1. SnSO4 (C2, no. 5): r²SCAN+rVV10 formation energy -1.5 eV atom⁻¹ [observed: SnSO4 (Pnma): formation enthalpy = -887 kJ/mol (298.15 K)]
2. HfTi2N (Cmmm, no. 65): PBEsol, fully quasi-harmonic direction-averaged CLTE (PBEsol, full QHA, T = 300 K) 6.0 ×10⁻⁶ K⁻¹
3. MgBr2O4 (P21/c, no. 14): HSE06 theoretical E_g 3.4 eV
4. ScIBr (C2/m, no. 12), no spin: r²SCAN+rVV10 ρ 4.69 g/cc, cohesive energy E_c 3.89 eV atom⁻¹, density of states at the Fermi level 0.83 per eV per atom